First-principles data

[DFT-PBE] TaPdGe (P-62m): ρ = 12.37 g/cc, average nearest-neighbor distance = 2.571 Å, length of lattice vector a = 6.581 Å, unit cell dimension c = 3.864 Å, average distance from the Ta site to its 11 nearest neighbors = 2.896 Å
[DFT-PBE] Ta2WMo2C5 (P3m1), under biaxial strain of +2% in the (0001) plane: density of states within about 0.2 eV of the Fermi energy = 0.415 states/eV per atom
[DFT (LDA)] Li2PbGeS4 (P-42_1m): density of states within about 0.4 eV of the Fermi energy = 0.215 states/eV per atom
[DFT-PBE] CsLaMoO5 (P4/nmm), under an applied pressure of 9 GPa: V/N = 16.3 Å3/atom
[r2SCAN+D3(BJ)] TaMoS2Se2 (P-6m2), under biaxial strain of +2.4% in the (0001) plane (remark: without LO-TO splitting): maximum zone-center phonon frequency (no LO-TO splitting) = 394 cm⁻¹
[PET-MAD-S 1.6 (machine-learned potential)] AlB2-type yttrium diboride, under biaxial strain of -2% in the (0001) plane: strain energy = 10.59 meV per atom, average in-plane stress (tensile positive) = -7.073 GPa
[DFT-PBE] AuCuSn2 (P-3m1): stiffness matrix element C13 = 51.82 GPa, stiffness matrix element C33 = 141.3 GPa, stiffness matrix element C44 = 34.92 GPa, νH = 0.343, vL (polycrystal) = 3.405 km s⁻¹, transverse elastic wave velocity in the polycrystal = 1.663 km s⁻¹
[DFT-PBE] Lu3Ni2Si3 (Cmcm): total magnetic moment per atom = 0.00 μ_B/atom
[DFT-PBEsol] TiSiO4 (titanium orthosilicate) (C2), under biaxial strain of -1% in the (010) plane: length of lattice vector a = 14.18 Å, b lattice parameter = 5.096 Å, unit cell dimension c = 9.222 Å, ρ = 2.658 g/cc, average nearest-neighbor distance = 1.692 Å, shortest bond length from Ti to its first coordination sphere = 1.793 Å
[optB88-vdW] IrSi2 (Fm-3m): V/N = 16.0 Å3/atom
[DFT (LDA)] PtSnWS6 (P3m1): density of states within about 0.2 eV of the Fermi energy = 0.165 states/eV per atom
[SevenNet-0 (machine-learned potential)] Hg3Ag3P2 (Pmmm): V/N = 26.7 Å3/atom
[rev-vdW-DF2] W3Ti4MoSi8 (Pm) (remark: doubtful: it includes the strain energy of another functional's geometry): formation energy from the elements = -0.37 eV/atom
[DFT-PBE] HfP (Fm-3m): density of states within about 0.2 eV of the Fermi energy = 0.421 states/eV per atom, average Fermi velocity = 8.728 10⁵ m/s, Voigt–Reuss–Hill shear modulus = 79.94 GPa, Young's modulus E in the Hill approximation = 203.1 GPa, stiffness matrix element C11 = 365.4 GPa, stiffness matrix element C12 = 38.38 GPa
[LAK] mullite-type Bi2Al4O9, -2.25% (001) biaxial strain, out-of-plane dimension fixed: directionally averaged hole effective mass (harmonic mean) = 1.700 m_e
[PET-MAD-S 1.6 (machine-learned potential)] Nb4VC2N3 (P-6m2) (remark: without LO-TO splitting): maximum zone-center phonon frequency (no LO-TO splitting) = 710 cm⁻¹
[PBEsol+D3(BJ)] Hg7S4Se3 (R3m) (remark: doubtful: it includes the strain energy of another functional's geometry): formation energy from the elements = -0.17 eV/atom
[LAK] SrCaHf2O6 (P4/mmm), under an applied pressure of 12 GPa: calculated direct band gap = 4.709 eV
[DFT-PBEsol] BiAsSe2Te, freestanding sheet (remark: doubtful): ionisation energy = 5.56 eV
[DFT-PBE] La5YO9 (P3m1), +6.75% shear, axes [0001] and [1-100]: average nearest-neighbor distance = 2.386 Å, shortest bond length from La to its first coordination sphere = 2.339 Å, largest La–ligand distance in the first coordination shell = 2.920 Å
[DFT-PBEsol] C (carbon), freestanding sheet, +0.8% in-plane biaxial strain (remark: without LO-TO splitting): maximum zone-center phonon frequency (no LO-TO splitting) = 1542 cm⁻¹
[DFT-PBEsol] Sc3GaAs4 (P3m1): lowest zone-center optical phonon frequency (negative if imaginary) = 34.81 cm⁻¹
[DFT-PBE] rutile-type calcium bromide: effective mass of electrons = 0.89 m_e
[DFT-PBE] Ru4C3Si (R3) (remark: doubtful: it includes the strain energy of another functional's geometry): formation energy from the elements = 0.41 eV/atom